## 4H-CSi, point defect Cu_i, 4H polytype, +1 charge state, defect concentration 1×10²⁰ cm⁻³, free-carrier scattering neglected
HSE06 (partly with r2SCAN force constants) + T-matrix and Boltzmann transport results
remark: the same calculation in r2SCAN missed its lab check on dopants that give free carriers; the defect's scattering is probably a little low; from a small supercell, whose images affect the defect strongly
κ_lat perpendicular to c at 300 K: 201 W/(m·K)
c-axis lattice thermal conductivity κL at 300 K: 173 W/(m·K)